Computed values

| compound | symmetry | case | theory | remark | transition level above valence band (+2/0) [eV] | transition level below conduction band (+2/0) [eV] |
|---|---|---|---|---|---|---|
| Dy3CuGeSe7 | P63 | Dy on Cu's site | r2SCAN with HSE06 band edges | further charges may be stable; 4f levels left out | 1.84 | 0.19 |